formula & symmetry & functional & result \\
\hline
triclinic MnAlO$_{3}$ & P$\bar{1}$ & r²SCAN+U & average volume of manganese atoms by Bader partitioning 7.9 Å^3; average volume of aluminum atoms by Bader partitioning 3.2 Å^3; average volume of oxygen atoms by Bader partitioning 12.0 Å^3 \\
hexagonal CaCu$_{2}$Si & P6$_{3}$/mmc & r2SCAN & ε′(633 nm) -6.8; imaginary dielectric function ε$_{2}$(633 nm) 13 \\
monoclinic Y$_{4}$Mo$_{2}$Ga$_{3}$C$_{3}$ & C2/c & r2SCAN & mean atoms-in-molecules (AIM) charge on Y 1.67 e; mean atoms-in-molecules (AIM) charge on Mo 0.85 e; mean atoms-in-molecules (AIM) charge on Ga -0.96 e; mean atoms-in-molecules (AIM) charge on C -1.83 e \\
hexagonal Sr$_{3}$PdSn$_{3}$Ge$_{2}$ & P$\bar{6}$2m & r2SCAN & DOS at E$_{F}$ 0.35 per eV per atom \\